Calculated properties

formula, case, method, remark, initial-state Ge 2p XPS shift produced by the defect at a single atomic site 1.8 Å from its center [eV], initial-state Si 2p XPS shift produced by the defect at a single atomic site 1.9 Å from its center [eV], initial-state Ge 2p XPS shift produced by the defect at a single atomic site 2.0 Å from its center [eV], initial-state Si 2p XPS shift produced by the defect at a single atomic site 2.0 Å from its center [eV], average initial-state Si 2p BE shift due to the defect for 2 atoms 3.6 Å from its center [eV], initial-state Ge 2p XPS shift produced by the defect at a single atomic site 3.6 Å from its center [eV]
pseudomorphic Si0.5Ge0.5 on Si(001), "Si vacancy (charge -2; 7.7 Å into the Si0.5Ge0.5 from the interface; nearest its centre are Ge at 1.8 Å, Si at 1.9 Å and Ge at 2.0 Å) in a stack", PBEsol on HSE06 geometries, atoms' shifts narrowly missed their lab check; one small model of the interface; not converged with the cell's size, -0.48, -0.17, -0.67, -0.40, -0.23, -0.44